| compound | space group | system | method | remark | result | experiment |
|---|---|---|---|---|---|---|
| ordered Ga₀.₅Al₀.₅Sb | P3m1 | - | r²SCAN | - | lattice constant a 4.339 Å; unit-cell parameter c 7.156 Å; density 4.843 g/cm^3; mean nearest-neighbor separation 2.662 Å | - |
| AlSc₂N₃ | Immm | - | PET-OMat-S (machine-learned potential) | - | G_VRH 146.5 GPa; VRH Young's modulus 356.4 GPa | - |
| TiSiC₂ | P3m1 | P3m1 ordering, 38% unlike pairs | PET-OMAD-S (machine-learned potential) | - | G_VRH 79.23 GPa; VRH Young's modulus 207.4 GPa; largest normal-mode wavenumber at the simulation cell's Brillouin-zone center 797.8 cm-1; ΔE relative to the P63mc configuration -14.26 meV per atom | - |
| Ca₂NiO₃F | P4/nmm | - | r²SCAN | - | highest spin magnetic moment among all atomic sites 0.910 μ_B | - |
| In₃Al₄P₅As₂ | Cm | applied [001]–[010] shear of +3.6% | PBE | - | mean nearest-neighbor separation 2.440 Å; distance from aluminum to the closest atom in its first coordination shell 2.384 Å; longest Al bond length in the first coordination shell 2.480 Å | - |
| ordered Sn₀.₁Si₀.₄Ge₀.₅ | I4̄m2 | ε_[110] = -1%, uniaxial | PET-MAD-S 1.6 (machine-learned potential) | - | energy relative to the unstrained structure 0.542 meV per atom; uniaxial stress σ (positive in tension) -0.779 GPa | - |
| W₂Mn₃Si | P6₃/mmc | - | PBE | - | total magnetic moment per atom 0.70 μB per atom | - |
| PbSn₂SSe₂ | P3̄m1 | biaxially strained by -3.6% in the (112̄0) plane | PBEsol | - | volume per atom 24.8 Å³/atom | - |
| ordered Hf₀.₅Zr₀.₅C | R3̄m | - | PBE | - | lattice constant a 3.309 Å; unit-cell parameter c 32.42 Å; density 9.516 g/cm^3; mean nearest-neighbor separation 2.337 Å; distance from zirconium to the closest atom in its first coordination shell 2.347 Å; longest Zr bond length in the first coordination shell 2.351 Å | - |
| Co₃NiV₈ | Pm3̄m | - | PBEsol | doubtful | highest spin magnetic moment among all atomic sites 0.133 μ_B | - |
| BaAlSn | P6̄m2 | constrained to the BaAlGe lattice | vdW-DF2 | - | mean density of states in a window of roughly ±0.2 eV centred on EF 0.488 states/eV per atom; mean magnitude of the group velocity on the Fermi surface 4.970 10⁵ m/s | - |
| ordered Hf₀.₆Zr₀.₄C | C2/m | ε_[001] = +1.6%, uniaxial | PBE | - | mean density of states in a window of roughly ±0.2 eV centred on EF 0.146 states/eV per atom; energy relative to the unstrained structure 3.962 meV per atom; uniaxial stress σ (positive in tension) 6.327 GPa | - |
| ordered MgSn₀.₅Ge₀.₅O₃ | R3 | - | PBEsol | - | me* 0.31 m_0 | - |
| ordered Hf₀.₅Ti₀.₅O₂ | P2₁2₁2 | - | PW91 | - | energy per atom referenced to the P4/nbm structure -9.420 meV per atom | - |
| ordered In₀.₅Al₀.₂₅Ga₀.₂₅Sb₀.₇₅As₀.₂₅ | Amm2 | - | PBEsol | - | volume per atom 30.0 Å³/atom | - |
| cubic CdS | F4̄3m | biaxially strained by +0.75% in the (110) plane | PBEsol | doubtful | total (electronic + ionic) dielectric constant 10.1 | unstrained CdS (P63mc): static permittivity = 9.02 (single crystal, 300 K, component for shear acoustic mode) |